At the DFT (PBEsol) level, Cd6SnSSe6 in R3m, #160 shows a single-crystal elastic constant C33 of 106.6 GPa, a single-crystal elastic constant C44 of 35.18 GPa, a Poisson's ratio ν_H in the Hill approximation of 0.309, a longitudinal sound speed in the polycrystalline material of 4.026 km s⁻¹, an isotropic aggregate V_S of 2.118 km s⁻¹ and a Debye temperature Θ_D from the average sound velocity of 250.2 K. According to DFT (PBEsol), Zr4HfSiN2 in P-6m2, #187 (on the lattice of Ti4HfSiN2) has a single-crystal elastic constant C33 of 484.4 GPa, a single-crystal elastic constant C44 of 109.1 GPa, a Poisson's ratio ν_H in the Hill approximation of 0.357, a longitudinal sound speed in the polycrystalline material of 6.843 km s⁻¹, an isotropic aggregate V_S of 3.223 km s⁻¹ and a Debye temperature Θ_D from the average sound velocity of 456.9 K. According to r2SCAN meta-GGA, ordered Sn0.2Si0.8 in I4_1/amd, #141 (on the lattice of GeSi4) has a single-crystal elastic constant C33 of 173.3 GPa, a single-crystal elastic constant C44 of 66.07 GPa, a Poisson's ratio ν_H in the Hill approximation of 0.304, a longitudinal sound speed in the polycrystalline material of 7.246 km s⁻¹, an isotropic aggregate V_S of 3.846 km s⁻¹ and a Debye temperature Θ_D from the average sound velocity of 466.7 K. According to DFT (PBEsol), AlB6As7 in R3 has a single-crystal elastic constant C33 of 288.2 GPa, a single-crystal elastic constant C44 of 92.55 GPa, a Poisson's ratio ν_H in the Hill approximation of 0.180, a Vickers hardness (empirical model) of 15.33 GPa, a longitudinal sound speed in the polycrystalline material of 7.259 km s⁻¹ and an isotropic aggregate V_S of 4.533 km s⁻¹. According to DFT (PBEsol), Ru2PtNiAl4 in P4mm, #99 (on the lattice of Ru2CoNiAl4) has a single-crystal elastic constant C33 of 402.5 GPa, a single-crystal elastic constant C44 of 131.9 GPa, a Poisson's ratio ν_H in the Hill approximation of 0.301, a longitudinal sound speed in the polycrystalline material of 6.597 km s⁻¹, an isotropic aggregate V_S of 3.522 km s⁻¹ and a Debye temperature Θ_D from the average sound velocity of 506.1 K. At the r2SCAN meta-GGA level, Zr4CuIn3 in P4/mmm, #123 shows a single-crystal elastic constant C33 of 152.8 GPa, a single-crystal elastic constant C44 of 62.78 GPa, a Poisson's ratio ν_H in the Hill approximation of 0.296, a longitudinal sound speed in the polycrystalline material of 4.689 km s⁻¹, an isotropic aggregate V_S of 2.522 km s⁻¹ and a Debye temperature Θ_D from the average sound velocity of 305.4 K. According to DFT (PBEsol), Sr3Al3Si2SbO14 in P321 has a single-crystal elastic constant C33 of 211.1 GPa, a single-crystal elastic constant C44 of 59.12 GPa, a Poisson's ratio ν_H in the Hill approximation of 0.300, a longitudinal sound speed in the polycrystalline material of 6.453 km s⁻¹, an isotropic aggregate V_S of 3.448 km s⁻¹ and a Debye temperature Θ_D from the average sound velocity of 491.3 K. At the DFT (PBEsol) level, Ti3MnFe2 in P4/mmm, #123 shows a single-crystal elastic constant C33 of 391.8 GPa, a single-crystal elastic constant C44 of 68.77 GPa, a Poisson's ratio ν_H in the Hill approximation of 0.306, a longitudinal sound speed in the polycrystalline material of 6.906 km s⁻¹, an isotropic aggregate V_S of 3.648 km s⁻¹ and a Debye temperature Θ_D from the average sound velocity of 522.3 K. At the r2SCAN meta-GGA level, LiAg2NbSe4 in P-42m, #111 shows a single-crystal elastic constant C33 of 28.14 GPa, a single-crystal elastic constant C44 of 3.92 GPa and a Poisson's ratio ν_H in the Hill approximation of 0.289. At the HSE06 hybrid DFT level, ScZr4TiSi4 in P4/m shows a single-crystal elastic constant C33 of 227.0 GPa, a single-crystal elastic constant C44 of 124.9 GPa, a Poisson's ratio ν_H in the Hill approximation of 0.268, a longitudinal sound speed in the polycrystalline material of 6.801 km s⁻¹, an isotropic aggregate V_S of 3.829 km s⁻¹ and a Debye temperature Θ_D from the average sound velocity of 482.9 K. At the DFT (PBEsol) level, Ti5IrGa2 in I4/mmm shows a single-crystal elastic constant C33 of 185.5 GPa, a single-crystal elastic constant C44 of 93.09 GPa, a Poisson's ratio ν_H in the Hill approximation of 0.304, a longitudinal sound speed in the polycrystalline material of 5.584 km s⁻¹, an isotropic aggregate V_S of 2.961 km s⁻¹ and a Debye temperature Θ_D from the average sound velocity of 398.3 K. At the DFT (PBEsol) level, Ta3Mo4 in I4/mmm, #139 shows a single-crystal elastic constant C33 of 430.4 GPa, a single-crystal elastic constant C44 of 82.65 GPa, a Poisson's ratio ν_H in the Hill approximation of 0.320, a longitudinal sound speed in the polycrystalline material of 5.357 km s⁻¹, an isotropic aggregate V_S of 2.754 km s⁻¹ and a Debye temperature Θ_D from the average sound velocity of 363.0 K.